DFT results

We ran PBEsol on MoZrCN (R3m) and found that its density of states N(E) averaged over approximately E<sub>F</sub> ± 0.2 eV is 0.365 states/eV per atom and its mean Fermi speed is 5.078 10⁵ m/s.
When Ag<sub>3</sub>Pt<sub>2</sub> (I4/mmm) is calculated with PBEsol+SOC, the density of states N(E) averaged over approximately E<sub>F</sub> ± 0.2 eV is 0.533 states/eV per atom.
When alpha-BeBr<sub>2</sub> is calculated with HSE06@PBE, the calculated electronic band gap is 6.5 eV.
When Cd2Zn2TeS3 (Cm) is calculated with rMS-RPBEl, the average electron effective mass is 0.14 m₀.
When Al<sub>3</sub>AgHg<sub>4</sub> (P4/mmm) is calculated with AM05, the cell volume per atom is 18 Å3/atom.
When Ga<sub>5</sub>Co<sub>4</sub>Rh (P4/mmm) (+0.5% uniaxial strain along [001]) is calculated with PBEsol, the unit cell dimension a is 2.882 Å, the lattice parameter c is 14.30 Å, the volumetric mass density is 9.610 g/cm^3, the avg. NN distance r<sub>NN</sub> is 2.476 Å, the shortest center-to-vertex distance in the Ga coordination polyhedron is 2.460 Å and the maximum distance from Ga to its first-shell neighbors is 3.146 Å.
When double perovskite TaLa<sub>2</sub>LiO<sub>6</sub> (at 12 GPa) is calculated with revPBE0 (remark: doubtful: the step to a band edge, which was taken from another method's bands, may not hold here), the calculated lowest direct band-gap energy E<sub>dir</sub> is 6.494 eV.
We ran SevenNet-l3i5 (machine-learned potential) on Ni<sub>4</sub>Cu<sub>3</sub>Co (P4/mmm) and found that its lowest zone-center optical phonon frequency (negative if imaginary) is 68.42 cm^-1.
We ran r2SCAN on Ni2AuIn (P4/mmm) (-0.75% biaxial strain in the (100) plane) and found that its lattice parameter c is 3.558 Å, its volumetric mass density is 12.46 g/cm^3, its avg. NN distance r<sub>NN</sub> is 2.669 Å, its shortest center-to-vertex distance in the In coordination polyhedron is 2.669 Å, its maximum distance from In to its first-shell neighbors is 2.836 Å and its strain perpendicular to the (100) plane is 0.805 %.
When NiMg<sub>2</sub>O<sub>3</sub> (Immm) is calculated with r2SCAN, the cell volume per atom is 9 Å3/atom.
We ran PBEsol on Ni<sub>3</sub>FeCr<sub>2</sub> (P4/mmm) and found that its K<sub>0</sub> is 244 GPa.
We ran MGGAC on Mn<sub>2</sub>SeTe (Cm) and found that its directionally averaged hole effective mass (harmonic mean) is 0.764 m₀ and its highest spin moment of any atom is 4.454 μB.